- Al7P6As in Imm2, Sn substituting for Al (site 1 of 4), 1 in 14: r2SCAN ΔE_sub 2.35 eV
- Ag₂Al intermetallic in No. 129, Pt-for-Ag substitution (next to 12 Ag), 1 in every 16 substituted: MACE-MPA-0 (machine-learned potential) ΔE_sub -0.08 eV
- Co₂CuAl₂ intermetallic in No. 166, Ga-for-Co substitution, 1 in every 14 substituted: SOGGA (remark: doubtful: it includes the strain energy of another functional's geometry) ΔE_sub -0.73 eV
- T′-phase CuLa₂O₄, Cd-for-La substitution, 1 in every 10 substituted: MACE-MPA-0 (machine-learned potential) ΔE_sub 7.66 eV